Calculated properties

Formula; Symmetry; System; Functional; Remark; Result
monoclinic Cd3Ca2SrO6; C2/m; -; MACE-MPA-0+D3(BJ) (machine-learned potential); -; "speed of sound (shear waves, polycrystal) 3.012 km/s; θD from elastic constants 415.3 K"
tetragonal GaBa2; I4/mcm; -; PET-MAD-S 1.6 (machine-learned potential); without LO-TO splitting; maximum zone-center phonon frequency (no LO-TO splitting) 102 1/cm
3R-molybdenum(IV) selenide; -; -1% axial strain in the [11-20] direction; rVV10; -; mean atomic volume 21.2 Å³/atom
Ti6RhTe2; P-62m; -; r²SCAN; -; formation enthalpy -0.55 eV per atom